Computed values

formula; system; method; remark; result
the reaction Zn(C2H5)2F* + RuF4* → Ru(C2H5)F4* + Zn(C2H5)F* on Ru(0001); -; r2SCAN+rVV10//rev-vdW-DF2; this method puts whole depositions too far uphill; energy of reaction with all species adsorbed separately -0.15 eV
OSiO* → SiO* + O* on Al/Ir-terminated IrAl(110); -; r2SCAN+rVV10//rev-vdW-DF2; "not checked against measurements; a pose that displaces a surface atom is lower"; energy of reaction with all species adsorbed separately 0.78 eV
the reaction cyclo[C(CH2CH3)(SiH3)CHCHCHCH]* → (EtCp)* + SiH3* on Si-terminated CoSi2(111); -; rev-vdW-DF2; not checked against measurements; energy of reaction with all species adsorbed separately -1.20 eV
the reaction SiH* → H* + Si* on Si-terminated tetragonal WSi2(112); -; r2SCAN+rVV10//rev-vdW-DF2; not checked against measurements; energy of reaction with all species adsorbed separately -0.38 eV
CH3CH2OH(ads) → CH3CH2O(ads) + H(ads) on Ir(111) at a F precoverage of 11.6 nm⁻²; 1.03 nm² of surface per periodic cell; optB88-vdW//rev-vdW-DF2; not checked against measurements; energy of reaction with all species adsorbed separately 0.72 eV
reaction cyclo[C(CH3)(O)CHCHCHCH]* → (MeCp)* + O* on Rh(211); -; rev-vdW-DF2; not checked against measurements; energy of reaction with all species adsorbed separately -0.91 eV
CH3OH* + I* → CH3O* + HI* step on the (110) surface of Mo; -; r2SCAN+rVV10//rev-vdW-DF2; not checked against measurements; energy of reaction with all species adsorbed separately 0.97 eV
otherwise H-covered Si(001)-(2×1) with an in-plane strain of −1.5%; reaction Cl* + H* → HCl(g) (recombinative desorption) with one atom from each of two neighbouring top atoms that aren't dimerised (SiH-Cl and SiH-H), cell cross-section 2.29 nm² parallel to the surface; ωB97M-V//r2SCAN+rVV10; not checked against measurements; "ΔE_rxn (separated products) 0.97 eV; reaction energy, final state = products on the surface before desorption 0.83 eV; energy of desorption of the gaseous product 0.14 eV"
reaction Mo((CH3)3CN)(N(CH3)2)* → Mo((CH3)3CN)* + N(CH3)2* on Si-terminated tetragonal MoSi2(112); -; rev-vdW-DF2; this method puts whole depositions too far uphill; energy of reaction with all species adsorbed separately 0.14 eV
methylated amorphous SiO2 as a model for SiOCH, with 2.8 Si–CH3 nm⁻² and 1.4 OH nm⁻²; reaction O-H* + HfCp(NMe2)3 → O-Hf(NMe2)3* + CpH (HfCp(NMe2)3 = (cyclopentadienyl)tris(dimethylamido)hafnium), cell footprint 1.45 nm²; ωB97M-V//r2SCAN+rVV10; "not checked against measurements; one patch of a glass that a learned potential made; the slab may have a lower form"; overall reaction energy, separated reactants to separated products -0.74 eV
formation of cyclo[C(CCH2)CCCHCH]* and H* from cyclo[C(CCH3)CCCHCH]* on the NiSi(111) facet with Ni/Si termination; -; rev-vdW-DF2; not checked against measurements; energy of reaction with all species adsorbed separately 0.07 eV
clean Pt(111); "reaction Mo(PhEt)2 → C16H19Mo* + H* (by C-H scission; Mo(PhEt)2 = bis(ethylbenzene)molybdenum), cell footprint 1.07 nm²"; optB88-vdW//r2SCAN+rVV10; "not checked against measurements; a structure isn't fully relaxed; its electronic state is in doubt"; ΔE, separated reactants → adsorbed products, annealed surface -2.85 eV
reaction Ti(N(CH3)2)2(Cp)* → Ti(N(CH3)2)2* + (Cp)* on Si-terminated C54-TiSi2(111); -; rev-vdW-DF2; "this method puts whole depositions too far uphill; the surface itself rearranges"; energy of reaction with all species adsorbed separately 0.42 eV
otherwise adsorbate-free Ge(001)-(2×1); "reaction BH2* → BH* + H* (decomposition of an adsorbed fragment; the group's H moves to a surface Ge atom that is bonded to its site, and its B atom bonds to a surface Ge atom that is bonded to its site) at neighbouring atoms of two dimers in one row (Ge-BH2 and Ge-H), cell cross-section 2.56 nm² parallel to the surface"; rev-vdW-DF2//r2SCAN+rVV10; "not checked against measurements; other bonds change too; the surface rearranged as it relaxed"; energy change of the reaction 0.38 eV
amorphous Al2O3 surface with an OH density of 7.2 nm⁻²; "reaction O-H* + MoO2Cl2 → O-MoO2Cl* + HCl at a full inhibitor layer of iodoethane (bound by EtI + H* → C2H5* + HI; 4.5 per nm²), cell footprint 1.11 nm²"; r2SCAN+rVV10; "not checked against measurements; one patch of a glass that a learned potential made; the slab has a lower form"; reaction energy before product desorption, relative to the separated reactants -0.56 eV
a-Si3N4 with 4.3 NH2/nm² and 4.3 NH/nm²; "reaction [C6H4N3]* + Mo(CO)6 → [C6H4N3]Mo(CO)5* + CO at a full inhibitor layer of benzotriazole (bound by benzotriazole + NH2* → C6H4N3* + NH3; 3.4 per nm²), less one molecule per cell,, cell footprint 1.16 nm²"; HSE06-D3(BJ)//r2SCAN+rVV10; "not checked against measurements; its edge-sharing tetrahedra may be unusually reactive; one patch of a glass that a learned potential made; the slab has a lower form"; reaction energy before product desorption, relative to the separated reactants 0.32 eV